First-principles data

r²SCAN+rVV10 run on KRuBr5 (space group P-1) finished: number of 3p electrons per potassium atom in filled states = 6.0, centre of gravity of the occupied K 3p states with respect to the top of the valence band = -12.79 eV, number of 4d electrons per ruthenium atom in filled states = 6.6, centre of gravity of the occupied Ru 4d states with respect to the top of the valence band = -3.04 eV, number of 4p electrons per bromine atom in filled states = 5.3, centre of gravity of the occupied Br 4p states with respect to the top of the valence band = -2.36 eV
r²SCAN+rVV10 run on monoclinic Cs₈Br₄Cl₃ (space group C2/m) finished: number of 5p electrons per cesium atom in filled states = 6.0, centre of gravity of the occupied Cs 5p states with respect to the top of the valence band = -10.51 eV, number of 4p electrons per bromine atom in filled states = 5.8, centre of gravity of the occupied Br 4p states with respect to the top of the valence band = -4.57 eV, number of 3p electrons per chlorine atom in filled states = 5.8, centre of gravity of the occupied Cl 3p states with respect to the top of the valence band = -4.79 eV
r2SCAN meta-GGA run on orthorhombic YbAl₃CmO₇ (space group Cmm2) finished: number of 4f electrons per ytterbium atom in filled states = 13.8
r²SCAN+rVV10 run on Rb2MgPaS4 (space group P2/m) finished: number of 4p electrons per rubidium atom in filled states = 6.0, centre of gravity of the occupied Rb 4p states with respect to the top of the valence band = -12.35 eV, number of 6d electrons per protactinium atom in filled states = 2.4, number of 5f electrons per protactinium atom in filled states = 1.8, centre of gravity of the occupied Pa 5f states with respect to the top of the valence band = -1.36 eV, number of 3p electrons per sulfur atom in filled states = 4.9
r²SCAN+rVV10 run on hexagonal Cs₆AlS₄ (space group P6₃mc) finished: number of 5p electrons per cesium atom in filled states = 5.9, centre of gravity of the occupied Cs 5p states with respect to the top of the valence band = -10.70 eV, number of 3p electrons per aluminum atom in filled states = 1.7, number of 3p electrons per sulfur atom in filled states = 5.2, centre of gravity of the occupied S 3p states with respect to the top of the valence band = -3.41 eV
r2SCAN meta-GGA run on tetragonal Ca₅Sn₂Bi (space group I4/mcm) finished: number of 6p electrons per bismuth atom in filled states = 4.9, centre of gravity of the occupied Bi 6p states with respect to the top of the valence band = -2.30 eV
r2SCAN meta-GGA run on tetragonal UFe₅Si₃ (space group P4/mmm) finished: number of 3p electrons per silicon atom in filled states = 3.0, DOS-weighted average of E − EF over occupied Si 3p states = -3.99 eV
r²SCAN+U+rVV10 run on triclinic Mn(CO₃)(O₂) (space group P1) finished: number of 3d electrons per manganese atom in filled states = 5.1, centre of gravity of the occupied Mn 3d states with respect to the top of the valence band = -2.88 eV, number of 2p electrons per carbon atom in filled states = 1.4, centre of gravity of the occupied C 2p states with respect to the top of the valence band = -7.01 eV, number of 2p electrons per oxygen atom in filled states = 4.4, centre of gravity of the occupied O 2p states with respect to the top of the valence band = -4.87 eV
r2SCAN meta-GGA run on orthorhombic LaEu₃V₄O₁₆ (space group C222) finished: number of 5d electrons per lanthanum atom in filled states = 1.1, centre of gravity of the occupied La 5d states with respect to the top of the valence band = -2.65 eV, number of 4f electrons per lanthanum atom in filled states = 0.2, centre of gravity of the occupied La 4f states with respect to the top of the valence band = -1.70 eV, number of 5d electrons per europium atom in filled states = 1.1, centre of gravity of the occupied Eu 5d states with respect to the top of the valence band = -2.70 eV
r2SCAN meta-GGA run on Ca2BiZrO6 (space group R3) finished: number of 6s electrons per bismuth atom in filled states = 1.5, centre of gravity of the occupied Bi 6s states with respect to the top of the valence band = -8.86 eV, number of 6p electrons per bismuth atom in filled states = 1.2, centre of gravity of the occupied Bi 6p states with respect to the top of the valence band = -4.81 eV, number of 4d electrons per zirconium atom in filled states = 1.8, centre of gravity of the occupied Zr 4d states with respect to the top of the valence band = -3.88 eV
r²SCAN+rVV10 run on orthorhombic LiCeEuSe₃ (space group Cmcm) finished: number of 5d electrons per cerium atom in filled states = 1.8, number of 4f electrons per cerium atom in filled states = 1.3, centre of gravity of the occupied Ce 4f states with respect to the top of the valence band = -0.52 eV, number of 5d electrons per europium atom in filled states = 1.3, number of 4f electrons per europium atom in filled states = 6.9, centre of gravity of the occupied Eu 4f states with respect to the top of the valence band = -0.06 eV
r2SCAN meta-GGA run on Na4PbCe3S8 (space group R-3m) finished: number of 4f electrons per cerium atom in filled states = 1.1, DOS-weighted average of E − EF over occupied Ce 4f states = -0.63 eV